Simulation summary

r²SCAN predicts that amorphous Mo36Si18N46 (a-Mo36Si18N46) (non-spin-polarized, neighbour cutoff = sum of covalent radii + 0.45 Å) (remark: a learned potential made the glass) has a mean number of nitrogen atoms coordinating each silicon atom of 3.38 and an average Si–Si coordination number of 0.17.

PBE0-D3(BJ)//ωB97X-D3(BJ) predicts that the homogeneous gas reaction MoCl5 + H → MoCl4 + HCl (abstraction by H) (remark: the same calculation in ωB97M-V missed its lab check on activation energies) has an enthalpic barrier at 298 K from infinitely separated reactants along the triplet reaction path of -9.2 kJ mol⁻¹.

optB88-vdW//r2SCAN+rVV10 predicts that the reaction AlMe2(OiPr) → AlMe(OiPr)* + Me* (AlMe2(OiPr) = isopropoxodimethylaluminium) on amorphous HfO2 with 6.7 OH per nm² (1.19 nm² cell) (remark: r2SCAN+rVV10 missed its lab check on barriers; includes a rearrangement of the surface; one patch of a glass that a learned potential made) has a ΔE‡ (from the adsorbed state) of 0.91 eV.

transition-state theory on rev-vdW-DF2//r2SCAN+rVV10 predicts that bis(cyclopentadienyl)ruthenium adsorbed on a full inhibitor layer of acetic acid (bound by AcOH + OH* → C2H3O2* + H2O; 3.4 per nm²), less one molecule per cell, on amorphous SiO2 with 4.1 OH per 100 Å² of surface (supercell area 1.45 nm², p_gas = 10 Pa) (remark: not checked against measurements; one patch of a glass that a learned potential made; the slab has a lower form; with estimated vibrations) has a log10 of the equilibrium fractional coverage by the intact molecule at 250 °C, ignoring reactions of -7.9.